Al4Si7P5 (space group P-4m2) was studied in DFT (PBEsol), where its PBEsol orientation-averaged coefficient of linear thermal expansion α at 300 K in the full quasiharmonic approximation equals 2.9 ppm/K and its magnitude ratio of negative to positive mode contributions to the CTE at 300 K (PBEsol) equals 43 %.